Formula & Symmetry & Case & Functional & Remark & Result \\
\hline
InGaZnO$_{4}$ in the amorphous state & - & O atom (bonded to 2 In and 1 Ga; 3.32 Å from the defect) at interstitial H (charge +1; as a hydroxyl; nearest metals In at 2.4 Å, In at 2.6 Å, Ga at 2.9 Å, In at 3.0 Å and Ga at 3.1 Å) & HSE06 on r2SCAN geometries & such values missed their lab check; a learned potential made the glass & electric quadrupole coupling constant C_Q of the O-17 nucleus 4.86 MHz \\
gaseous RuClBr2⁺ & - & cation of: dibromochlororuthenium & ωB97M-V//ωB97X-D3(BJ) & a ground state's spin is unsure & lowest-energy spin multiplicity 3 \\
dissociative ionization of gaseous Pd(PF$_{3}$)$_{3}$ to Pd(PF$_{3}$)$_{2}$⁺ + PF$_{3}$ + 2e⁻ by electron impact & - & - & B2GP-PLYP-D3(BJ)//ωB97X-D3(BJ) & not checked against measurements & minimum energy thermochemically required for the reaction at 0 K 9.74 eV \\
interstitial Cu in amorphous Ta$_{2}$O$_{5}$ & - & ensemble mean over amorphous models, lowest-energy site in each & PBEsol on r2SCAN geometries & not checked against measurements; a learned potential made the glass & (+/2+) double donor level above the valence band 1.38 eV \\
conversion of NH$_{3}$* and Br* to NH$_{2}$* and HBr* on the mixed Mo–N termination of β-Mo$_{2}$N(001) & - & - & harmonic transition-state theory on optB88-vdW//rev-vdW-DF2 & the same calculation in rev-vdW-DF2 missed its lab check on barriers; the program warned about an electronic state & log10 of the forward reaction rate per site in s⁻¹ at unit coverages and 200 °C -8.2; log10 of the forward reaction rate per site in s⁻¹ at unit coverages and 300 °C -4.8; log10 of the forward reaction rate per site in s⁻¹ at unit coverages and 400 °C -2.3 \\
an interstitial N2 molecule in amorphous In-Ga oxide (In:Ga = 1:5) & - & at a site beside a void where it rests at charge 0 as an N2 molecule, with N bonded to no metal, and N bonded to no metal, Fermi level at the conduction band minimum, against N2 gas & HISS & a learned potential made the glass; not checked against measurements; without dispersion; one site in one model & formation energy in charge state 0 1.38 eV \\
gaseous Ta(NEt)F3 & - & name: (ethylimido)trifluorotantalum & binary-encounter-Bethe (BEB) theory on Hartree-Fock orbitals with an ωB97M-V threshold & not checked against measurements; Hartree-Fock's electronic state may differ from DFT's & total electron-impact ionization cross section at the peak 13.3 Å²; electron energy at the peak of the ionisation cross section 93 eV \\
gas-phase dissociation Ga(OMe)3 → Ga(OMe)2 + OCH3 & - & - & CCSD(T)//ωB97X-D3(BJ) & not checked against measurements & bond dissociation energy (BDE) at 0 K 3.89 eV \\
gas-phase dissociative ionization e⁻ + WF5(OSiMe3) → WF5 + OSiMe3⁺ (rearranged) + 2 e⁻ & - & - & PBE0-D3(BJ)//ωB97X-D3(BJ) & not checked against measurements & minimum energy thermochemically required for the reaction at 0 K 10.67 eV \\
W$_{2}$C (tungsten semicarbide) & P$\bar{3}$1m & Ni diffusing by the vacancy mechanism, W sublattice, paired with V_W, rich limits at the elemental references or the onset of spontaneous vacancy formation, other compounds not considered & RPBE on r2SCAN geometries & the same calculation in r2SCAN missed its lab check; diffusion in real samples may be far faster & activation energy of diffusion with equilibrium vacancies, W-rich 3.89 eV; activation energy of diffusion with equilibrium vacancies, C-rich 3.84 eV \\
amorphous phase of In-Ga-Zn-O with 10:1:1 cation stoichiometry & - & mean spectrum of 8 random O atoms, defect-free, melt-quenched sample 1, broadened by 1 eV, energy scale aligned to the experimental peak of ZnO & r2SCAN with half a core hole & not checked against measurements; a learned potential made the glass & oxygen K-edge photoabsorption cross section at peak 1 of 2 1.04 Mb; O K-edge XAS peak cross-section (peak 2 of 2) 0.90 Mb \\
pseudomorphic Al$_{0.25}$Ga$_{0.75}$N/GaN(0001) & - & N atom (bonded to 1 Al at 1.89 Å and 3 Ga at 1.95 Å; 5.1 Å from the defect's centre; 4.2 Å into the Al0.25Ga0.75N from the interface at the N face (000-1) of GaN) at an N vacancy (charge 0; spin moment 1 μB; 0.9 Å into the GaN from the interface at the N face (000-1) of GaN) in a stack & r2SCAN ΔSCF on HSE06 geometries & atoms' shifts narrowly missed their lab check; one small model of the interface; the alloy is an ordered stand-in; the mean of any spin-split line & ΔE$_{B}$(N 1s) relative to the same atom in the defect-free system 0.04 eV \\